r2SCAN+D3(BJ)-ATM predicts that the (001) surface of Fr2HgF2Cl2 (I4/mmm) (8.0 Å film) has a calculated band gap of 3.04 eV.

DFT-r2SCAN gives Mg2Zn3S2Te3 (Cm) an a of 7.278 Å, a cell parameter along the b axis of 4.202 Å and a unit-cell edge length c of 17.46 Å.

r2SCAN+SOC predicts that Mg substituting for Ag in Ag2SnSSe2 (Cm) (1 in 12) (remark: doubtful: it includes the strain energy of another functional's geometry) has a substitution energy of -1.87 eV.

DFT-PBEsol gives Nb on the vanadium site (Nb_V) (12-fold site) in tetragonal V5Sb4 (No. 87) (substituted fraction x = 1/15) an average DOS within approximately ±0.4 eV of the Fermi level of 0.699 states/eV per atom.

When Bi2Te3 (R-3m) is measured, the density is 7.5 g/cm³ (solid at its melting point). r2SCAN+D3(BJ) gives Bi2Te3 (Pnma) an a of 13.12 Å, a cell parameter along the b axis of 4.348 Å, a unit-cell edge length c of 12.31 Å, a volumetric mass density of 7.573 g/cm^3, a nearest-neighbor distance averaged over all atoms of 2.976 Å and a mean interlayer distance of 6.561 Å.

r2SCAN+rVV10 predicts that monoclinic ZrTiSeTe3 (No. 6) has a formation energy from the elements of -1.05 eV/atom.

DFT-PBEsol predicts that Mn4ZnGaC2 (P-6m2) has an average DOS within approximately ±0.2 eV of the Fermi level of 0.572 states/eV per atom, a spin polarization near the Fermi level of -22.69 %, a G_Hill of 97.62 GPa, a modulus of elasticity (Hill average) of 248.1 GPa, a second-order elastic constant C11 of 304.9 GPa and a second-order elastic constant C12 of 115.9 GPa.

DFT-PBEsol predicts that the (11-20) trigonal La2LuScO6 surface (No. 156) (t_film = 3.7 Å) has a γ_surf of 0.71 J/m2.

r2SCAN+rVV10 gives a neutral Se-site vacancy (V_Se) (site 3 of 8) in triclinic TiSn2PtSe8 (No. 1) (24-atom cell, chemical potentials of the pure elements) an E_f of 1.49 eV.

DFT-HSE06 predicts that the (1 0 0) tetragonal PbSn4S5 surface (No. 79) (t_film = 18.3 Å) has a CBM depth below vacuum of 3.24 eV.

DFT-HSE06 gives tetragonal Mg2Hg3S4Se (No. 119) an a of 4.162 Å, a unit-cell edge length c of 29.28 Å, a volumetric mass density of 5.616 g/cm^3, a nearest-neighbor distance averaged over all atoms of 2.525 Å and an average distance between S and its 4 nearest neighbours of 2.540 Å.

DFT-r2SCAN gives the (0 0 1) orthorhombic CrSbS3 surface (No. 62) (t_film = 12.5 Å) a largest local magnetic moment (spin contribution) of 2.936 μ_B.

DFT-HSE06 predicts that neutral antisite Sr on the Mg sublattice (Sr_Mg) in tetragonal Sr2MgIn7 (No. 115) (40-atom cell, chemical potentials of the pure elements) (remark: doubtful: it includes the strain energy of another functional's geometry) has an E_f of 0.63 eV.

DFT-PBEsol gives K substituting for Sr in Sr2Pt4GaAl3 (C222) (1 in 6) an a of 5.933 Å, a cell parameter along the b axis of 6.506 Å, a unit-cell edge length c of 10.04 Å, an average distance from the dopant site to its 18 nearest neighbors of 3.396 Å and a per-atom volume change ΔV/V_0 of -0.199 %.

PET-OMat-S (machine-learned potential) predicts that the (11-20) surface of Na2Li2CaBi2 (R-3m) (9.9 Å film) has a γ_surf of 0.40 J/m2.

r2SCAN+SOC gives Pb on the Pt site (Pb_Pt) in monoclinic Ru3PtPd2Si3 (No. 6) (substituted fraction x = 1/4) an average DOS within approximately ±0.4 eV of the Fermi level of 0.647 states/eV per atom.